DFT results

Compound, Symmetry, Method, Result
BaMgPtZn2, Imm2, r2SCAN, D(E_F) with spin-orbit interaction 0.48 per eV per atom
Ir5In2B4, Cm, r2SCAN, volume 13 Å^3/atom
lanthanum yttrium oxide, C2, r2SCAN with spin–orbit coupling, spin splitting ΔE_VB 0.00 meV; spin-splitting parameter α of the valence band 0.09 eV Å; CB spin splitting 0.00 meV
BaScGe, P4/nmm, r2SCAN, shortest Sc–Ge distance 2.80 Å; shortest Ba–Ge distance 3.50 Å
calcium cyanamide, R-3m, r2SCAN, average partial charge on calcium by Bader partitioning 1.60 e; average partial charge on carbon by Bader partitioning 1.74 e; average partial charge on nitrogen by Bader partitioning -1.67 e
InCrF4, C2/c, r2SCAN+U, electron occupation of the 2p subshell per fluorine atom 5.6; centroid of the occupied F 2p PDOS (E_VBM = 0) -5.74 eV
Rb2RuI2Cl4, C2/m, r2SCAN+rVV10, energy separation to the next valence band of the same spin 0.38 eV
Cs2KTe3, Cmcm, r2SCAN+rVV10, calculated band gap with SOC 0.00 eV
Nd3BeCrS7, P63, r2SCAN, principal component of the electric field gradient at the beryllium site 0.081 ×10²¹ V/m²; electric field gradient asymmetry η at the beryllium nucleus 0.00; Be quadrupolar coupling magnitude 0.104 MHz; Be NQR frequency ν_NQR (highest line) 0.052 MHz; principal component of the electric field gradient at the chromium site -0.98 ×10²¹ V/m²; electric field gradient asymmetry η at the chromium nucleus 0.00
Sb3SeI7, P3m1, r2SCAN+rVV10, electron occupation of the 5s subshell per antimony atom 2.0; centroid of the occupied Sb 5s PDOS (E_VBM = 0) -8.12 eV; electron occupation of the 5p subshell per antimony atom 2.4; electron occupation of the 4p subshell per selenium atom 4.4; centroid of the occupied Se 4p PDOS (E_VBM = 0) -2.33 eV; electron occupation of the 5p subshell per iodine atom 5.2
RbGeI3, P212121, r2SCAN with spin–orbit coupling, spin splitting ΔE_VB 14 meV; CB spin splitting 11 meV
Rb2NpS4, I4/mmm, r2SCAN+rVV10, conduction-band density-of-states effective mass 16 m0; N_C (300 K) 1.6e+21 per cm³; energy offset of the next same-spin conduction band 0.00 eV; valence-band hole effective mass 1.2 m0; density-of-states mass m_d* for holes 1.7 m0; effective density of states for holes at room temperature 5.6e+19 per cm³
YbZr2Ru3, P4/mmm, r2SCAN, enthalpy of formation -0.6 eV/atom
Cu2AuGeS4, I-42m, r2SCAN, shortest Ge–S distance 2.25 Å; shortest Cu–S distance 2.28 Å; shortest Au–S distance 2.47 Å
Li3Mn2NpSe6, C2/m, r2SCAN, barycentre of the filled part of the Se 4p band referenced to the Fermi energy -2.70 eV
Ti3ZnC, Cmcm, r2SCAN, volume-normalised absorption cross-section of a small spherical particle in water over 400–700 nm 16 μm²/μm³; volume-normalised absorption cross-section of a small spherical particle in water over 700–1350 nm 5.7 μm²/μm³